Simulation summary

Crystal & Space group & System & Theory & Remark & Formation energy [eV] \\
\hline
Pt2CuAl & Pmmm & neutral Al vacancy, under +1% of biaxial strain in the (100) plane ({110} on the underlying tetragonal axes), 32-atom cell, from the pure elements & DFT (PBE) & - & 3.0 \\
V2AlC MAX phase & - & neutral Al_V, 32-atom cell, from the pure elements & revTPSS & doubtful: it includes the strain energy of another functional's geometry & 1.5 \\
ordered Hf0.25Ti0.75O2 & Cmmm, #65 & neutral V_Ti (site 1 of 2), 24-atom cell, from the pure elements & DFT (PBE) & doubtful: it includes the strain energy of another functional's geometry & 14.9 \\
VWSi2C4 & P3m1, #156 & neutral Vac_Si (site 2 of 2), 32-atom cell, from the pure elements & WC & doubtful: it includes the strain energy of another functional's geometry & 4.3 \\
Ti4PtAl7 & Pmmm, #47 & neutral V_Ti (next to 10 Al and 2 Ti), 24-atom cell, from the pure elements & RPBE & doubtful: it includes the strain energy of another functional's geometry & 1.9 \\
Sb6STe8 & P-1 & neutral Te interstitial, 30-atom cell, from the pure elements & PET-OMat-S+D3(BJ) (machine-learned potential) & - & 1.9 \\
ordered Sc0.5Ga0.5N & R-3m, #166 & neutral N_Ga, 28-atom cell, from the pure elements & DFT (PBE) & doubtful: it includes the strain energy of another functional's geometry & 5.2 \\
SnHfO4 & Cmmm, #65 & neutral V_Hf, 24-atom cell, from the pure elements & DFT (PBEsol) & - & 17.6 \\
Nb6PbSn & Pm-3, #200 & neutral Nb_Sn, 32-atom cell, from the pure elements & DFT (PBE) & - & 0.2 \\
Li2Si & R-3m, #166 & neutral V_Li (11-fold site), 24-atom cell, Si-rich & PET-OMat-S (machine-learned potential) & - & 0.8 \\
BiSbSeTe2 & - & neutral V_Te (next to 2 Bi and 1 Sb) in a sheet, 20-atom cell, from the pure elements & PET-OMat-S (machine-learned potential) & - & 1.5 \\
Pt10HgPbSi2 & Pmmm, #47 & neutral V_Si, 28-atom cell, from the pure elements & DFT-LDA & doubtful: it includes the strain energy of another functional's geometry & 4.8 \\
TaSiC2 & R3m, #160 & neutral V_Si, 28-atom cell, from the pure elements & r2SCAN meta-GGA & - & 3.3 \\
Hf2ZrTiSi4 & Pm, #6 & neutral V_Hf (site 1 of 2), 32-atom cell, from the pure elements & DFT-LDA & doubtful: it includes the strain energy of another functional's geometry & 3.9 \\
InGa2N3 & P3m1, #156 & neutral V_In (site 1 of 2), 36-atom cell, from the pure elements & PBE+D3(BJ) & doubtful: it includes the strain energy of another functional's geometry & 5.8 \\
TiCuAl4 & Cmmm, #65 & neutral V_Al (site 3 of 5), 24-atom cell, from the pure elements & DFT (PBEsol) & - & 0.8 \\
GeC & R3m, #160 & neutral V_C (site 5 of 5), 30-atom cell, Ge-rich & DFT-LDA & doubtful: it includes the strain energy of another functional's geometry & 3.6 \\
HfNbCN & R3m, #160 & neutral V_Nb, 28-atom cell, from the pure elements & DFT (PBE) & - & 3.2 \\
TaNbC2 & R-3m & neutral Nb vacancy, 28-atom cell, from the pure elements & r2SCAN meta-GGA & - & 3.9 \\
In2AlAs3 & Cm, #8 & neutral Cu_i, 30-atom cell, from the pure elements & PW91 & doubtful: it includes the strain energy of another functional's geometry & 1.7 \\
Sb4SeTe5 & - & neutral Se-on-Sb antisite (next to 1 Se and 5 Te) in a sheet, 20-atom cell, from the pure elements & PBE+SOC & doubtful: it includes the strain energy of another functional's geometry & 0.9 \\
Si2CGe & P3m1, #156 & neutral Si_Ge (site 1 of 2), 32-atom cell, from the pure elements & DFT (PBEsol) & - & -0.3 \\
GaAlPAs & R3m, #160 & neutral P_i, 28-atom cell, from the pure elements & optB86b-vdW & doubtful: it includes the strain energy of another functional's geometry & 3.1 \\
In3GaP2As2 & Pm, #6 & neutral P_i, 32-atom cell, from the pure elements & MACE-MPA-0 (machine-learned potential) & - & 1.2 \\
MgZn2O3 & Pmm2 & neutral Zn vacancy (site 1 of 3), 24-atom cell, from the pure elements & MACE-MPA-0 (machine-learned potential) & - & 4.9 \\
ScZnInO4 & R3m, #160 & neutral Zn_In, 28-atom cell, from the pure elements & DFT (PBE) & doubtful: it includes the strain energy of another functional's geometry & 2.1 \\
Al4AsSb2P & Pm, #6 & neutral V_P, 32-atom cell, from the pure elements & vdW-DF & doubtful: it includes the strain energy of another functional's geometry & 3.5 \\
CdSnO3 & R32 & neutral Sn-on-Cd antisite, 30-atom cell, from the pure elements & BLYP & doubtful: it includes the strain energy of another functional's geometry & 0.8 \\
MgZnO2 & P-4m2 & neutral Zn vacancy, 32-atom cell, from the pure elements & MACE-MPA-0 (machine-learned potential) & - & 4.4 \\
BiSbTe3 & - & neutral V_Te (next to 2 Bi and 1 Sb) in a sheet, 20-atom cell, from the pure elements & SCAN & doubtful: it includes the strain energy of another functional's geometry & 1.2 \\
ilmenite-type MnGeO3 & - & neutral H_i, 40-atom cell, from the pure elements & DFT (PBE) & doubtful: it includes the strain energy of another functional's geometry & 2.1 \\
ZnO & - & neutral V_Zn, 36-atom cell, Zn-rich & MACE-MPA-0 (machine-learned potential) & - & 4.3 \\